DFT results

formula; space group; theory; result
cubic Tl₇Se₈ (thallium selenide); #225; anisotropic Eliashberg theory in r2SCAN; superconducting temperature by anisotropic Eliashberg theory in r2SCAN 4.8 K
K4SeS; I41/amd; hybrid DFT (HSE06); calculated band gap 3.13 eV
tetragonal Cl2 Na1 O5 Os2; #139; DFT (r2SCAN); calculated band gap 0.00 eV
rhombohedral Sc₃Se₈ (scandium selenide); #148; DFT (r2SCAN); net magnetic moment 0.00 μB/atom